{"compound": "Ga dopant occupying Si site 1 in layer 1 of an amorphous Ti₀.₃₃(Si,Ge)0.67 contact to Si₀.₅Ge₀.₅ (1 Ge and 3 Si nearest neighbors, sample 3)", "method": "a tunnelling model on HSE06 + SOC", "log₁₀ of the contact resistance-area product in Ω·cm²": -9.11}
{"compound": "substitutional P on Si site 1 of plane 3, with 4 Si nearest neighbors, in sample 2 of an amorphous Ti₀.₃₃Si₀.₆₇ contact to Si", "method": "a tunnelling model on HSE06 + SOC", "log₁₀ of the contact resistance-area product in Ω·cm²": -9.37}
{"compound": "a-Ti₀.₅₀(Si,Ge)0.50/Si₀.₅Ge₀.₅ interface model 2 with P_Ge in plane 2 (site 1, first shell of 2 Ge and 2 Si)", "method": "a tunnelling model on r2SCAN (VASP, relaxed)", "log₁₀ of the contact resistance-area product in Ω·cm²": -9.29}
{"compound": "substitutional B on Si site 1 of plane 5, with 4 Si nearest neighbors, in sample 1 of an amorphous Ti₀.₅₀Si₀.₅₀ contact to Si", "method": "a tunnelling model on HSE06 + SOC", "log₁₀ of the contact resistance-area product in Ω·cm²": -9.20}
{"compound": "B in a void on the film side of the a-Ti₀.₅₀(Si,Ge)0.50/Si₀.₅Ge₀.₅ interface (sample 16, site 2, coordinated by 3 Ti, 2 Ge and 4 Si)", "method": "a tunnelling model on HSE06 + SOC", "log₁₀ of the contact resistance-area product in Ω·cm²": -9.00}
{"compound": "Ga for Si in the film (site 5, with 6 Ti and 3 Si as neighbours) at a contact of amorphous Ti0.50Si0.50 on Si, sample 2", "method": "a tunnelling model on HSE06 + SOC", "log₁₀ of the contact resistance-area product in Ω·cm²": -8.09}
{"compound": "S for Si in plane 1 (site 1, with 2 Ti and 5 Si as neighbours) at a contact of amorphous Ti0.62Si0.38 on Si, sample 2", "method": "a tunnelling model on HSE06 + SOC", "log₁₀ of the contact resistance-area product in Ω·cm²": -8.99}